Ge6TaV2(001) surface (C222), 6.6-Å-thick slab / r²SCAN / magnetic moment: 0.50 μB per atom
potassium pentafluoromanganate(III) (K2MnF5) (P4/mmm) / CHGNet 0.3.0 (machine-learned potential) (remark: not the ground state) / volume: 18.5 Å³ per atom